Computed values

crystal  symmetry  case  method  remark  result  expt.
Cs2Ge2Cl3Br3  Cm  -  PBE  -  lowest Γ-point phonon frequency excluding acoustic modes (imaginary reported as negative) 23.49 1/cm  -
NbTeF2  P4/mmm  -  WC  -  lowest Γ-point phonon frequency excluding acoustic modes (imaginary reported as negative) 71.15 1/cm  -
orthorhombic Ta2O5  Cmmm, no. 65  +2% uniaxial strain along [010]  PBE  -  lowest Γ-point phonon frequency excluding acoustic modes (imaginary reported as negative) 15.58 1/cm; average ε_∞ 5.437; mean long-wavelength refractive index 2.332  unstrained Ta2O5 (phase not stated): electronic permittivity = 4.84 (from refractive index squared), refractive index = 2.27 (at 488 nm)
orthorhombic B2Al2P3As  Amm2, no. 38  -  PBEsol  -  lowest Γ-point phonon frequency excluding acoustic modes (imaginary reported as negative) 97.47 1/cm  -
Sc2Hf2Al3  P6/mmm  -  PET-MAD-S 1.6 (machine-learned potential)  -  lowest Γ-point phonon frequency excluding acoustic modes (imaginary reported as negative) 89.16 1/cm  -
alpha-LiAlO2  R-3m, no. 166  -1.2% biaxial strain in the (0001) plane  PBEsol  -  lowest Γ-point phonon frequency excluding acoustic modes (imaginary reported as negative) 268.5 1/cm; average ε_∞ 3.095  -
hexagonal InScO3  P6_3/mmc, no. 194  -  PBE  -  lowest Γ-point phonon frequency excluding acoustic modes (imaginary reported as negative) 68.80 1/cm; average ε_∞ 4.676; mean long-wavelength refractive index 2.162  -
monoclinic Mg2GaAl3O8  Cm, no. 8  -  MACE-MPA-0+D3(BJ) (machine-learned potential)  -  lowest Γ-point phonon frequency excluding acoustic modes (imaginary reported as negative) 132.6 1/cm  -
tetragonal V2HF  P-4m2, no. 115  -  MACE-MPA-0 (machine-learned potential)  doubtful: it relaxed to a cell whose proportions differ from the given one's by over 8%  lowest Γ-point phonon frequency excluding acoustic modes (imaginary reported as negative) 124.6 1/cm  -
collapsed tetragonal CaFe2As2  -  -  PET-OMat-S (machine-learned potential)  -  lowest Γ-point phonon frequency excluding acoustic modes (imaginary reported as negative) 149.5 1/cm  -
orthorhombic SbTaSe4  Cmmm, no. 65  -  PBEsol  -  lowest Γ-point phonon frequency excluding acoustic modes (imaginary reported as negative) -88.54 1/cm  -
hexagonal ordered W0.5Mo0.5Te2  P-6m2, no. 187  +0.5% biaxial strain in the (0001) plane  rev-vdW-DF2  -  lowest Γ-point phonon frequency excluding acoustic modes (imaginary reported as negative) 23.66 1/cm  -